First-principles data

## Te in Pm-3m, +4.5% shear strain between [110] and [001]
r²SCAN+D3(BJ) results
remark: doubtful: the differences between the cells may be largely numerical noise or rounding
density of electronic states g(E) within roughly 0.2 eV on either side of the Fermi level: 0.554 states/eV per atom

## NaAg2NbS4 in I-42m
DFT-LDA results
directionally averaged hole effective mass (harmonic mean): 0.723 m0

## C3 Ge2 Si3 in Cmm2, (001) biaxial strain, ε∥ = +1.5%, ε⊥ = 0
DFT (PBE) results
E_strain: 6.193 meV atom⁻¹
half-trace of the in-plane stress tensor (compression negative): 4.817 GPa

## siderite (FeCO3) in R-3c, spins alternating (0001) planes
DFT (PBEsol) results
density of electronic states g(E) within roughly 0.4 eV on either side of the Fermi level: 0.740 states/eV per atom
maximum site-projected spin moment: 3.331 μB
relative energy vs. the run started from ferromagnetic order: 27.10 meV per Fe atom
measured: FeCO3 (calcite type, R-3c): ordered moment = 5 μB (for Fe, neutron diffraction)

## As1 Bi1 Ni2 in P-6m2, +1.5% equibiaxial strain in (0001)
DFT (PBEsol) results
lattice parameter a: 3.870 angstrom
unit-cell parameter c: 5.096 angstrom
ρ_calc: 10.08 g/cm^3
average nearest-neighbor distance: 2.466 angstrom
shortest As–neighbor distance in the first coordination shell: 2.526 angstrom
maximum first-shell bond length around arsenic: 2.526 angstrom

## Ta3AlC2 MAX phase, +2.4% equibiaxial strain in (10-10)
r2SCAN meta-GGA results
density of electronic states g(E) within roughly 0.4 eV on either side of the Fermi level: 0.186 states/eV per atom
E_strain: 22.39 meV atom⁻¹
half-trace of the in-plane stress tensor (compression negative): 10.96 GPa

## Bi1 Na2 O6 Ta1 in P4/mmm
DFT (PBE) results
remark: doubtful
density of electronic states g(E) within roughly 0.2 eV on either side of the Fermi level: 0.145 states/eV per atom

## B2 N1 P1 in P-6m2, P = 3 GPa
DFT-LDA results
calculated minimum direct band gap: 0.289 eV

## C1 Hf2 N1 in P4/mmm
MACE-MPA-0 (machine-learned potential) results
atomic volume: 11.9 A^3/atom

## TiTaAl6 in P4/mmm
DFT (PBE) results
lowest optical-branch frequency at the BZ center (negative for an imaginary mode): 135.9 cm⁻¹

## As1 Ga2 P1 in Pmn2_1, lattice fixed to that of In2PAs
r2SCAN meta-GGA results
G_VRH: 33.73 GPa
Hill-averaged Young's modulus: 65.67 GPa
longitudinal sound velocity vl (polycrystalline): 4.181 km s⁻¹
speed of sound (shear waves, polycrystal): 2.995 km s⁻¹
ΘD (elastic): 321.3 K

## Ge1 O2 Pb1 in Pnma, lattice fixed to that of CdGeO2
rev-vdW-DF2 results
average nearest-neighbor distance: 1.922 angstrom
mean distance d_avg of the 5 nearest atoms from the Pb site: 2.464 angstrom

## GeSbSe in Pnna, -1.5% biaxial strain in the (001) plane
PET-OMAD-S+D3(BJ) (machine-learned potential) results
E_strain: 2.480 meV atom⁻¹
half-trace of the in-plane stress tensor (compression negative): -1.020 GPa

## CsGaRe2O6 in P4/mmm, -3% biaxial strain in the (001) plane
DFT (PBEsol) results
strain perpendicular to the (001) plane: 1.158 %

## W6Mn6C in Fd-3m
DFT (PBE) results
maximum site-projected spin moment: 0.000 μB

## Ge3 N8 Si3 in Imm2
mBJ results
electron effective mass: 0.39 m0